1. InGa2Sb3 in #20: PBEsol bulk modulus 48 GPa
2. MgRuSi2O6 in #12: r2SCAN bulk modulus 120 GPa
3. La2NiSi in #160: PBEsol bulk modulus 55 GPa
4. Co3Ga2Al in #123: HSE06 bulk modulus 205 GPa
5. W3VC4 in #35: PBEsol bulk modulus 379 GPa
6. CsPdO6Cl in P312: PBEsol bulk modulus 61 GPa
7. GeAlSbSe in P3m1: rev-vdW-DF2 bulk modulus 26 GPa
8. Pb4Si3C in #156: PET-OMAD-S (machine-learned potential) bulk modulus 50 GPa
9. SnPt3O8 in #12: r2SCAN bulk modulus 217 GPa
10. YNi3Ga2 in Cmmm: PBEsol bulk modulus 143 GPa
11. ordered SrInAlTe2.5Se1.5 in #1: PET-MAD-S 1.6 (machine-learned potential) bulk modulus 26 GPa
12. YTlTeS in #12: PET-OMAD-S (machine-learned potential) bulk modulus 39 GPa
13. Rh2NiGe in #123: PET-OMat-S (machine-learned potential) bulk modulus 207 GPa
14. TiRh2Al3 in P4/mmm: PBEsol bulk modulus 166 GPa
15. Mg2Ti3Ag in #123: PET-OMat-S (machine-learned potential) (remark: doubtful: the cell is unstable against strain in DFT) bulk modulus 77 GPa
16. ZrAl2B6 in #166: PBEsol bulk modulus 202 GPa